Simulation summary

crystal & space group & theory & remark & excess enthalpy over a mechanical mixture of P4/mmm Cs2PbSnCl6 and P4/mmm Cs2PbSnI6 [meV atom⁻¹] \\
\hline
Cs2PbSnI5Cl & Pmmm & TPSS & doubtful: it includes the strain energy of another functional's geometry & 30.68 \\